Simulation summary

DFT-r2SCAN predicts that MgAl2Se4 [I-42m, No. 121] has a min. optical phonon freq. at Γ (imag. as negative) of 93.89 cm⁻¹, an ε∞ (isotropic average) of 4.946, a zero-frequency electronic refractive index (directional average) of 2.224 and a refractive index difference ne − no of -0.076.
DFT-PBEsol predicts that La3C [R-3m, No. 166] has a min. optical phonon freq. at Γ (imag. as negative) of -37.63 cm⁻¹.
HISS gives Ti3W2 [R-3m, No. 166] a min. optical phonon freq. at Γ (imag. as negative) of 112.2 cm⁻¹.
DFT-PBEsol predicts that Zn3AsBr3 [Pm] has a min. optical phonon freq. at Γ (imag. as negative) of 40.32 cm⁻¹.
DFT-r2SCAN predicts that InAu2Bi [Pm] (at 8 GPa) has a min. optical phonon freq. at Γ (imag. as negative) of 26.26 cm⁻¹.
DFT-r2SCAN gives MgLuCu3Ag [R3m, No. 160] (at the lattice parameters of MgScCu3Ag) a min. optical phonon freq. at Γ (imag. as negative) of 88.43 cm⁻¹.
DFT-PBEsol gives Zn4Si [I-42m] a min. optical phonon freq. at Γ (imag. as negative) of -52.70 cm⁻¹.
rVV10 gives Ta2Sn2S7Se [P3m1, No. 156] ([11-20] axis strained uniaxially by +1.5%) a min. optical phonon freq. at Γ (imag. as negative) of 17.66 cm⁻¹.
r2SCAN+D3(BJ) predicts that ordered In0.5Ga0.5Se [P3m1, No. 156] (under +1.5% shear between [11-20] and [0001]) has a min. optical phonon freq. at Γ (imag. as negative) of 17.32 cm⁻¹.
MACE-MPA-0 (machine-learned potential) predicts that Y3InO [Pm-3m] has a min. optical phonon freq. at Γ (imag. as negative) of 113.1 cm⁻¹.
DFT-r2SCAN predicts that MgBe3S2Te2 [R3m] has a min. optical phonon freq. at Γ (imag. as negative) of 37.85 cm⁻¹.
PET-OMAD-S (machine-learned potential) gives Cu2InAlS4 [I-42m, No. 121] ([001] axis strained uniaxially by -1.5%) a min. optical phonon freq. at Γ (imag. as negative) of 69.06 cm⁻¹.
DFT-PBEsol gives Ga3N2As [P3m1] a min. optical phonon freq. at Γ (imag. as negative) of 63.41 cm⁻¹.
PET-MAD-S 1.6 (machine-learned potential) gives GaAlSSe2 [Cc] (-3% biaxial strain in the (001) plane) a min. optical phonon freq. at Γ (imag. as negative) of 66.31 cm⁻¹.
Stillinger-Weber (force field) predicts that Zn4SeS2Te [Cm] (+2.4% uniaxial strain along [100]) has a min. optical phonon freq. at Γ (imag. as negative) of 83.58 cm⁻¹.
DFT-HSE06 predicts that MnGa2S4 [I-4, No. 82] has a min. optical phonon freq. at Γ (imag. as negative) of 105.3 cm⁻¹.